According to r²SCAN+D3(BJ), TaPdCu$_{4}$ (F$\bar{4}$3m, No. 216) (remark: doubtful: the average over energy may be far from the value at the Fermi level itself, and can even change the other way) has an electronic density of states near the Fermi level (within about 0.4 eV) of 0.444 states/eV per atom.
According to DFT-HSE06, In at the Ca position (site 3 of 3) in CaGeO$_{3}$ wollastonite (P$\bar{1}$, No. 2) (on 1 of 6 sublattice sites) has a theoretical maximum gap around the Fermi energy of 3.915 eV and a theoretical E$_{gap}$ (HOMO-LUMO) of 0.000 eV.
At the DFT-HSE06 level, the (001) TaRh$_{2}$ surface (Cmcm, No. 63) (film thickness 9.7 Å) (remark: doubtful: it includes the strain energy of another functional's geometry) shows a surface energy of 2.65 J/m^2.
According to DFT (LDA), the (101) FeRh$_{2}$Al$_{3}$ surface (P4/mmm, No. 123) (film thickness 8.3 Å) has a WF of 4.46 eV.
According to DFT-HSE06, a neutral Co vacancy (site 1 of 3) in Co$_{5}$PdNi$_{6}$ (Cmmm, No. 65) (36-atom supercell) has an electronic density of states near the Fermi level (within about 0.4 eV) of 0.292 states/eV per atom, a degree of spin polarisation around E$_{F}$ of -31.81 %, a net spin magnetisation per cell of 43.36 Bohr magnetons and a largest local magnetic moment (spin contribution) of 2.290 Bohr magnetons.
At the r²SCAN-L level, a neutral Ru vacancy in Zr$_{5}$Ru (P4/mmm, No. 123) (Zr-rich environment, 24 atoms per supercell) (remark: doubtful: it includes the strain energy of another functional's geometry) shows a formation energy of 0.76 eV.
At the DFT-PBEsol level, the (100) Cs$_{2}$PtH$_{4}$ surface (P4$_{2}$/mnm, No. 136) (film thickness 9.1 Å) shows a surface energy of 0.18 J/m^2.
At the DFT-HSE06 level, Pu$_{2}$Pd$_{2}$In (P4/mbm, No. 127) (remark: not the ground state) shows an electronic density of states near the Fermi level (within about 0.2 eV) of 0.498 states/eV per atom, a degree of spin polarisation around E$_{F}$ of -1.18 % and a largest local magnetic moment (spin contribution) of 4.798 Bohr magnetons.